DFT results

1. intermediate of the gas-phase ligand exchange Hf(N(CH3)2)4 + AlH3 → HfH(N(CH3)2)3 + AlH2(N(CH3)2), spin multiplicity 1, containing both the breaking and the forming bonds: ωB97X-D3(BJ) r(Hf–N) of the scissile bond 2.25 Å, bond order (Mayer) of the Hf–N bond broken on going from reactants to products 0.54, r(Al–H) of the scissile bond 1.67 Å, bond order (Mayer) of the Al–H bond broken on going from reactants to products 0.62, r(Hf–H) for the bond made in the reaction 2.17 Å, Mayer bond index of the Hf-H bond that the reaction creates 0.34
2. amorphous Al2O3 with 7.2 OH per nm², reaction [C2H2N3]* + Mo(CO)6 → [C2H2N3]Mo(CO)5* + CO at a full inhibitor layer of 1,2,4-triazole (bound by triazole + OH* → C2H2N3* + H2O; 2.7 per nm²), 1.11 nm² cell: HSE06-D3(BJ)//r²SCAN+rVV10 (remark: not checked against measurements; one patch of a glass that a learned potential made; the slab has a lower form) energy change of reaction from isolated reactants to adsorbed products 0.16 eV, ΔEr for non-interacting reactants going to non-interacting products 0.38 eV
3. the gas-phase reaction Ta(NEtMe)5 + NH3 → Ta(NH2)(NEtMe)4 + HNEtMe: ωB97M(2)//PBE0-D3(BJ) (remark: not checked against measurements; the barrier from the reactants' complex may be much higher) enthalpy of activation, ΔH‡, at T = 298 K for a single step, with separated reactants as the zero of enthalpy 24.9 kJ/mol
4. Hf0.5Zr0.5O2, polar orthorhombic phase (Pca21), film orientation (011), +2% biaxial strain, Hf16Zr16O64 simulation cell, one quasi-random structure: GGA-PBEsol (remark: not checked against measurements) a-axis lattice constant 5.347 Å, b lattice parameter 5.039 Å, cell length c 5.074 Å
5. monoclinic hafnia, F-N pair (F_i–N_O), charge -1, spin 1/2, on the O site with 3 Hf at a mean 2.08 Å, about C1 symmetry, nucleus: Hf with 7 O at 2.04 to 2.25 Å, 4.37 Å from the atom with the most spin: PBEsol on HSE06 geometries (remark: this charge is never the stable one; the isotropic part lacks core polarization) A_iso(¹⁷⁷Hf) 9.19 MHz, axial part (A∥ − A_iso)/2 of the ¹⁷⁷Hf hyperfine tensor 1.46 MHz
6. Si0.5Ge0.5(100)-(2×1) with one H per dimer atom, after substituting F for 0.8 H per nm², reaction H(surface) + 1/2 F2(g) → F(surface) + 1/2 H2(g), 1.23 nm² surface cell: rev-vdW-DF2//r²SCAN+rVV10 (remark: r2SCAN+rVV10 missed its lab check on metals; one random arrangement of the alloy) mean ΔE_rxn from zero up to this coverage -3.70 eV
7. acid-promoted hydrolysis of the Hf–N linkage in Hf(OH)3-NHHf(OH)3, a molecular model of surface-oxidised hafnium nitride, by H3O⁺ in the aqueous phase, explicit solvation by 3 extra waters, 1 molar etchant, hydrolytic mechanism: PBE0-D3(BJ)/SMD//B3LYP-D4 (remark: this method missed its lab check; no saddle was found, so a constrained structure stands in for it; includes the metal's uptake of water; the metal may hold too few waters; forms with a further bridge, which can be much lower, were left out) free energy barrier to Hf–N bond breaking measured from the isolated reactants at 25 °C -102.7 kJ/mol
8. gaseous SiMe2(NHMe), name: dimethyl(methylamido)silicon: ωB97X-D3(BJ) silicon–carbon distance (centre to ligand) 1.881 Å, R_Si–N 1.733 Å, C-Si-C bond angle 111 degrees, narrowest C–Si–N angle 107 degrees, widest angle at silicon between Si–C and Si–N bonds 109 degrees
9. cyclopentadienyl on the Co(0001) surface, surface cell area 1.33 nm²: rev-vdW-DF2 (remark: at best metastable in rev-vdW-DF2) electron work function at a surface coverage of 3.8 nm⁻² 3.88 eV, average Bader charge per adsorbate at a coverage of 3.8 nm⁻² -0.54 e
10. Ga-substituted polar orthorhombic Hf0.5Zr0.5O2 with Ga on 6.25% of cation sites and 1.56% of the O sites vacant to compensate it, coherent with the (111) plane of the polar phase at +3% biaxial strain, in its own most stable orientation, one SQS supercell (Hf15Zr15Ga2O63): GGA-PBEsol (remark: not checked against measurements; the best-oriented polar phase is strongly distorted) shortest lattice parameter of the pseudocubic cell 5.085 Å, intermediate edge length of the pseudocubic cell 5.126 Å, longest pseudocubic lattice parameter 5.239 Å
11. an N vacancy near the interface of Si3N4 on the polar faces of Al0.25Ga0.75N, 2.3 Å into the amorphous Si3N4 from interface 2, the N face, (000-1), of Al0.25Ga0.75N against Si3N4, at a site bonded to 3 Si: r²SCAN (remark: one site in one model; one charge is only metastable; the glass itself may hold the carrier; the defect moves or rebonds away from this site; not converged with the cell's size; the same calculation in HSE06 missed its lab check) E(-2/-3) − EV, with EV of Al0.25Ga0.75N 3.56 eV
12. an isolated pair of neutral Mg and Cs atoms, lowest electronic state found, classical scattering by the repulsive part of the potential, Cs striking Mg at rest, by laboratory energy: scalar-relativistic r²SCAN (remark: not checked against measurements) elastic stopping cross section at 647 eV 736 eV Å², elastic stopping cross section at 1940 eV 1220 eV Å², elastic stopping cross section at 6468 eV 2020 eV Å², elastic stopping cross section at 19405 eV 2820 eV Å²